{"compound": "bare TiN(100) substrate compared with an amorphous Si3N4 substrate exposing 4.3 NH2 and 4.3 NH sites per nm²", "system": "initial uptake of (1-ethyl-1,4-cyclohexadiene)(ethylbenzene)ruthenium after the inhibitor 3-hexyne (100 Pa; a layer with a one-molecule gap in each cell wherever it stays), 10 Pa precursor partial pressure", "method": "transition-state theory on r2SCAN+rVV10 (no better than guessing on published processes)", "remark": "this method missed its lab check on sticking probabilities; first steps on ideal surfaces, not a film's selectivity; one patch of a glass that a learned potential made; the slab has a lower form; this approach missed its lab check on selectivity; uptake on Si3N4 is rough; uptake on TiN(100) is rough", "log10(rate on TiN(100) / rate on Si3N4) at 250 °C": -2.6, "log10(rate on TiN(100) / rate on Si3N4) at 350 °C": -2.7}